MoO2F2 adsorbed on Mo(321) | detailed balance with unit sticking on optB88-vdW//rev-vdW-DF2 (remark: the same calculation in rev-vdW-DF2 missed its lab check on binding energies; some starts fell apart, so it may be short-lived) | log10 of the desorption rate constant in s⁻¹ at 200 °C -36.0 | log10 of the desorption rate constant in s⁻¹ at 300 °C -26.5 | log10 of the desorption rate constant in s⁻¹ at 400 °C -19.9
gas-phase dissociative ionization e⁻ + GeF4(PMe3) → GeF4⁺ + PMe3 + 2 e⁻ | PBE0-D3(BJ)//ωB97X-D3(BJ) (remark: not checked against measurements) | thermochemical threshold at 0 K 15.47 eV
2-atom rhodium cluster supported on monolayer HfS2 in the 1T phase, lowest-energy isomer located, incl. any surface reaction | r²SCAN+rVV10 (remark: it reacts with the surface, and a lower structure may well be missing) | shortest intracluster Rh–Rh distance 2.65 Å | shortest interatomic distance to S in the surface 2.25 Å | qB(cluster) -0.23 e | cluster net spin magnetic moment from Hirshfeld analysis 0.0 Bohr magnetons | metal–support adhesion energy of the whole cluster, with the free cluster held in its adsorbed shape (positive if bound) 7.73 eV
tetragonal PbTiO3 (P4mm), interstitial Mg | DFT-r2SCAN | Bader charge of the Mg atom in charge state +2 1.72 e
Mo(NtBu)2(NMe2)2 adsorbed on amorphous SiO2 with 4.1 OH per nm², intact molecule, surface coverage 0.34 nm^-2 | rev-vdW-DF2//r²SCAN+rVV10 (remark: the same calculation in r2SCAN+rVV10 missed its lab check; one small patch, and a learned potential made the glass; the surface is metastable, as it has a lower form; at best metastable, as a reacted form is lower in r2SCAN+rVV10) | E_ads (negative for stable adsorption) -1.21 eV
rutile SnO2 (P42/mnm), Mo on Sn's site, charge +2, atom: O with 1 Mo at 1.92 Å and 2 Sn at 2.17 to 2.18 Å, 1.9 Å from the defect | PBEsol ΔSCF on r²SCAN geometries (remark: such values missed their lab check) | ΔEB(O 1s) relative to the perfect crystal 0.92 eV
Co_1 on clean AlN(10-10) | transition-state theory on rev-vdW-DF2 with r²SCAN+rVV10's prefactor (remark: the same calculation in r2SCAN+rVV10 missed its lab check on barriers; assumes that the spin changes freely along the path; functionals disagree on its spin) | surface-diffusion hop rate per path, second-lowest-barrier direction, 25 °C 2.5e-12 s⁻¹ | surface-diffusion hop rate per path, second-lowest-barrier direction, 100 °C 2e-07 s⁻¹ | surface-diffusion hop rate per path, second-lowest-barrier direction, 250 °C 0.072 s⁻¹ | surface-diffusion hop rate per path, second-lowest-barrier direction, 400 °C 89 s⁻¹
a-Si3N4 with an areal density of 4.3 per nm² for NH2 and 4.3 per nm² for NH, reaction WF6 → WF5* + F* at a full inhibitor layer of acetylacetone (enol) (bound by Hacac + NH2* → C5H7O2* + NH3; 3.4 per nm²), surface cell area 1.16 nm², p = 10 Pa | transition-state theory on HSE06-D3(BJ)//r²SCAN+rVV10 (remark: not checked against measurements; from a constrained structure, not a true saddle; its edge-sharing tetrahedra may be unusually reactive; one patch of a glass that a learned potential made; the product can fall back, so it assumes a further step that takes 1 s; the slab has a lower form; with estimated vibrations) | log10 of the site-normalized net reaction rate in s⁻¹ at 250 °C, with competing channels neglected -15.7 | log10 of the site-normalized net reaction rate in s⁻¹ at 400 °C, with competing channels neglected -14.9 | log10 of the site-normalized net reaction rate in s⁻¹ at 550 °C, with competing channels neglected -14.4
(In, Nb) co-doped monoclinic HfO2 (P21/c) with 12.5% In and 12.5% Nb on the cation sites, stress-free, Hf24In4Nb4O64 SQS supercell, one configuration | DFT-PBEsol (remark: not checked against measurements) | orientationally averaged ε∞ 5.20
dissociation step *SiH3SiH2 → *SiH3 + *SiH2 on the (111) facet of Ni | optB88-vdW//rev-vdW-DF2 (remark: not checked against measurements) | reaction energy with each species adsorbed separately -1.13 eV
In-Ga-Zn oxide (amorphous, 5:1:6 metal atomic ratio), O atom (bonded to 1 In and 3 Zn; 3.04 Å from the defect) at an O vacancy holding one H (charge +1; as H on metal; the missing O was bonded to 1 In, 1 Ga and 2 Zn; nearest metals Ga at 1.8 Å, Zn at 2.0 Å, In at 2.1 Å, Zn at 2.7 Å and Zn at 3.0 Å) | DFT-r2SCAN (remark: such values missed their lab check; a learned potential made the glass) | ¹⁷O NMR quadrupolar coupling parameter C_Q 1.51 MHz | EFG asymmetry parameter η 0.28
clean Rh(111), reaction AlCl3 → AlCl2* + Cl* (dissociative adsorption), slab model with a 0.99 nm² lateral cell | r²SCAN+rVV10 (remark: not checked against measurements; r2SCAN+rVV10's magnetism here may be an artefact) | ΔE_ads before reaction (negative if bound) -2.50 eV | energy of the product relative to the separated reactants -2.60 eV | reaction energy relative to the separated reactants, product at the best site found -2.71 eV
gaseous HfMe3⁻, anion of: trimethylhafnium | ωB97M-V//ωB97X-D3(BJ) | spin multiplicity of the ground state 1
cubic zinc telluride, Ag replacing Zn (Ag_Zn) | r²SCAN+rVV10 | unpaired-electron count n_unp at a net charge of 0 1 | unpaired-electron count n_unp at a net charge of -1 0.0 | Ag site-projected magnetic moment inside the PAW augmentation sphere, defect charge 0 0.07 Bohr magnetons
P42/nmc-phase Hf0.5Zr0.5O2 whose cation sites are 12.5% La and whose O sites are 3.12% vacant, the vacancies compensating the dopant, epitaxially strained to the (001) plane of the polar phase at +2% biaxial strain, in its own lowest-energy orientation, single Hf14Zr14La4O62 SQS | r²SCAN+rVV10 (remark: the tetragonal cell is distorted, and is tetragonal only on average) | mean Born dynamical charge of La 4.20 e | mean Born dynamical charge of Hf 5.22 e | mean Born dynamical charge of Zr 5.30 e | mean Born dynamical charge of O -2.65 e
electron-impact ion-pair formation from gas-phase B(SiH3)3 yielding B(SiH3)2⁺ and SiH3⁻ | r²SCAN-D4//ωB97X-D3(BJ) (remark: not checked against measurements) | thermochemical threshold at 0 K 9.42 eV
acetylacetone (enol) adsorbed on TiN(111), with a full layer of O in the places of the next N, coverage 1.08 per nm², intact | r²SCAN+rVV10 (remark: an idealized termination; at best metastable, as a reacted form is lower in r2SCAN+rVV10; a bond of the surface opens) | shortest adsorbate–surface O–Ti distance 1.91 Å | shortest H···O hydrogen-bond distance in O-H···O, adsorbate as donor 1.77 Å | largest C-O bond length change upon adsorption 0.041 Å | largest O-H bond length change upon adsorption -0.037 Å | largest adsorption-induced change in C-C bond length -0.033 Å
t-Hf0.5Zr0.5O2 (110) slab in vacuum (P42/nmc, 4 cation layers), 3.6 x 3.6 x 5.2 Å reference cell for hkl, interleaved Hf and Zr planes, top and bottom surfaces each with 2 H2O adsorbed per 26 Å² cell | one-shot HSE06 on r²SCAN+rVV10 orbitals and geometries (remark: not checked against measurements; the bare film was held to its symmetry; sensitive to the arrangement of H) | change in ionization potential relative to the bare film (from the bulk VBM, averaged over both surfaces) -2.41 eV
H-terminated Ge(111), reaction Si3H8(g) + H* → Si2H5* + SiH4(g) (exchange with a surface group; the molecule's Si atom gives one of its own H atoms to the leaving group, and takes the surface's) at a surface Ge atom, slab model with a 1.25 nm² lateral cell | r²SCAN+rVV10 (remark: not checked against measurements) | energy barrier measured from the adsorbed state 1.68 eV | ETS relative to separated reactants 1.40 eV | reverse barrier height with respect to the products in their adsorbed state 2.05 eV | overall energy barrier including desorption (largest rise from any state to a later one) 1.68 eV
m-hafnium oxide, Ag interstitial (Ag_i), charge +1, atom: Hf with 7 O at 2.07 to 2.24 Å and 1 Ag at 2.65 Å, 2.6 Å from the defect | r²SCAN ΔSCF (remark: such values missed their lab check, which had only other elements; the frozen core may make Hf's shifts 10 to 20% too large) | ΔEB(Hf 4f) relative to the perfect crystal 0.28 eV | initial-state Hf 4f binding-energy shift with respect to the pristine crystal 0.39 eV | final-state relaxation contribution to the Hf 4f BE shift from the perfect-lattice value -0.11 eV
gas-phase ion-pair formation e⁻ + Ti(OMe)4(OH2) → Ti(OMe)3(OH2)⁺ + OCH3⁻ + e⁻ | B2GP-PLYP-D3(BJ)//ωB97X-D3(BJ) (remark: not checked against measurements) | thermochemical threshold at 0 K 7.63 eV
bulk In2O3 (Ia-3), etch reaction 1/2 In2O3(s) + 3 HCl(g) + 2 NMe3(g) → InCl3(NMe3)2(g) + 1.5 H2O(g) | HSE06-D3(BJ)//r²SCAN+rVV10 (remark: only r2SCAN+rVV10 has a lab check's verdict) | overall reaction energy, normalized per atom removed -2.85 eV
(2×1) Si(100) with H on every dimer atom, one each, etch step (*O)(*Si)(*SiH)SiH + HCl(g) → (*O)(*Si)SiHCl + *SiH2 (HCl breaking the Si-Si dimer bond; O inserted in one of its back bonds), periodic surface cell, 1.18 nm² in area | r²SCAN+rVV10 (remark: this method missed its lab check on barriers) | energy barrier from the adsorbed state 1.51 eV | transition state energy with respect to the separated reactants 1.21 eV | energy barrier for the back reaction 2.49 eV
entrance-channel complex of the gas-phase WOF4 + SiH2Cl2 → W(SiH2ClO)ClF4 addition, S = 0 | ωB97M-V//ωB97X-D3(BJ) (remark: not checked against measurements) | enthalpy relative to the separated reactants at 298 K -29.1 kJ/mol
clean GaN(10-10) surface, surface Ga atom (bonded to 3 N, and to S of the adsorbate; 0.1 Å above the adsorbate-free surface's top heavy atom) beside reacted EtSH (split into C2H5S (on Ga) and H (on N)), adsorbed at an areal density of 1.01/nm² | PBEsol ΔSCF on r²SCAN+rVV10 geometries (remark: its lab check passed, but had no case like this; its calibration, in a metal, may not carry over; other products may be lower) | gallium 2p3/2 ionisation energy referred to the adsorbate-free surface's vacuum level after calibration against a single measured line 1121.74 eV
rutile-structured TiO2 with 4 aluminum substituted for titanium and 2 missing oxygen atoms per 12 formula units, lowest arrangement found, stress-free, space group Pmma | r²SCAN+rVV10 (remark: not checked against measurements) | average distance from Ti to its bonded neighbors 1.923 Å | shortest bond distance involving titanium 1.807 Å | Ti-site ECoN 5.2 | largest titanium shift from the ideal position 0.37 Å | average distance from Al to its bonded neighbors 1.844 Å | shortest bond distance involving aluminum 1.790 Å
an isolated pair of neutral Ar and Zr atoms, lowest electronic state found, head-on collision, by centre-of-mass energy | scalar-relativistic MP2 (remark: not checked against measurements) | distance of closest approach r0 at E = 1 eV 2.331 Å | distance of closest approach r0 at E = 3 eV 2.015 Å | distance of closest approach r0 at E = 10 eV 1.693 Å | distance of closest approach r0 at E = 30 eV 1.390 Å | distance of closest approach r0 at E = 100 eV 1.072 Å | distance of closest approach r0 at E = 300 eV 0.809 Å
dissociative electron capture by gaseous GeF2 to give GeF + F⁻ | ωB97M-V//ωB97X-D3(BJ) (remark: not checked against measurements) | thermochemical threshold at 0 K 2.30 eV
amorphous Al2O3 with 7.2 OH per nm², reaction O-H* + Mo(PhEt)2 → O-Mo(PhEt)(PhEt·H)* (Mo(PhEt)2 = bis(ethylbenzene)molybdenum) at a full inhibitor layer of acetylacetone (enol) (bound by Hacac + OH* → C5H7O2* + H2O; 3.6 per nm²), 1.11 nm² cell, gas at 10 Pa | transition-state theory on HSE06-D3(BJ)//r²SCAN+rVV10 (remark: not checked against measurements; a higher saddle may lie on the way; crowded by its periodic images; one patch of a glass that a learned potential made; the slab has a lower form; with estimated vibrations) | decadic logarithm of the rate coefficient in s⁻¹ for reaction out of the adsorbed state at 250 °C -36.6
a free-standing (111) film of 3 cation layers cut from polar orthorhombic (Pca21) ZrO2, polar axis c, with 4 H2O taken up on each face and 1 × (H⁺ taken off on the positive face and H⁺ added on the negative face) per 46 Å² cell | r²SCAN+rVV10 (remark: not checked against measurements; some molecules are loosely bound and turn easily; sensitive to the arrangement of H; the k-mesh can miss a band edge) | electron affinity from the bulk CBM at the positive polar surface 1.74 eV | EA (bulk band edge, negative polar face) 1.14 eV
Y-doped polar orthorhombic HfO2 (Pca2₁) with Y on 6.25% of cation sites and charge-compensating vacancies on 1.56% of O sites, (001) film, +2% biaxial strain, Hf30Y2O63 SQS cell, single domain, axis 1 = long axis, axis 3 ∥ P (fluorite reference) | DFT-r2SCAN (remark: not checked against measurements) | C44 83 GPa | C55 54 GPa | C66 96 GPa
polar o-phase ZrO2 (Pca2_1) doped with La on 6.25% of cation sites, with 1.56% of the O sites vacant for charge compensation and a further 1.56% vacant uncompensated, no applied stress, Zr30La2O62 quasirandom supercell (one configuration), homogeneous reversal via polar-spacer layer interchange | DFT (LDA) (remark: the same calculation in r2SCAN+rVV10 missed its lab check; real films switch at far lower fields) | homogeneous-switching coercive field from the path's steepest slope, forward 7.0 MV/cm | intrinsic Ec from the steepest slope of the path (backward) 2.7 MV/cm